{"formula": "carobbiite (FK)", "case": "(001)-oriented surface, thickness t = 16.0 Å", "xc": "DFT (PBEsol)", "surface energy [J/m²]": 0.19}
{"formula": "CaBe2CS", "sg": "P3m1", "case": "(11-20) surface, 3.4 Å film", "xc": "DFT (PBEsol)", "remark": "doubtful: it includes the strain energy of another functional's geometry", "surface energy [J/m²]": 0.71}
{"formula": "MgS", "sg": "P63mc", "case": "(10-10) surface, 3.5 Å film", "xc": "DFT (PBE)", "surface energy [J/m²]": 0.72}
{"formula": "GeO4Zr", "sg": "No. 65", "case": "(010)-oriented surface, thickness t = 10.0 Å", "xc": "rigid-ion Morse (force field)", "surface energy [J/m²]": 2.19}